Calculated properties

According to vdW-DF2, cubic Sc2CuPd (Fm-3m, cubic) (constrained to the PdCuAl2 lattice) has a lowest optical phonon at the zone centre (negative if imaginary) of 146.3 cm⁻¹. At the HSE06 level, CuSiP2 (I-42d) (on the lattice of CuGeP2) shows a lowest optical phonon at the zone centre (negative if imaginary) of 105.3 cm⁻¹. At the HSE06 level, CsScO2 (P63/mmc) (on the lattice of CsLuO2) shows a lowest optical phonon at the zone centre (negative if imaginary) of -26.99 cm⁻¹. According to PBEsol, monoclinic SnInAg10 (C2/m, monoclinic) has a lowest optical phonon at the zone centre (negative if imaginary) of 55.80 cm⁻¹. According to r2SCAN, Li2CdSiSe3Te (Cm) has a lowest optical phonon at the zone centre (negative if imaginary) of 50.16 cm⁻¹. According to PBEsol, orthorhombic WYO4 (Cmmm, orthorhombic) ((001) plane strained biaxially by -3%) has a lowest optical phonon at the zone centre (negative if imaginary) of -74.06 cm⁻¹. At the r2SCAN level, orthorhombic GaInO3 (Pcca, orthorhombic) (constrained to the BiGaO3 lattice) shows a lowest optical phonon at the zone centre (negative if imaginary) of -97.43 cm⁻¹, a mean electronic relative permittivity of 4.532 and a long-wavelength refractive index (mean over directions) of 2.129. At the HSE06 level, tetragonal AlPdHf4 (I422, tetragonal) shows a lowest optical phonon at the zone centre (negative if imaginary) of 62.67 cm⁻¹.